Computed values

Formula; Space group; Theory; Result
tetragonal La₄Sn₂O; I4/mmm, no. 139; r2SCAN meta-GGA; Fermi-level density of states 0.47 per eV per atom
tetragonal NiCu₅Al₂; P4/mmm, no. 123; r2SCAN meta-GGA; "number of 3d electrons per nickel atom in filled states 9.0; band center ε_3d − EF of occupied Ni states -1.69 eV; number of 3d electrons per copper atom in filled states 9.7; band center ε_3d − EF of occupied Cu states -3.46 eV; number of 3p electrons per aluminum atom in filled states 2.7; band center ε_3p − EF of occupied Al states -4.14 eV"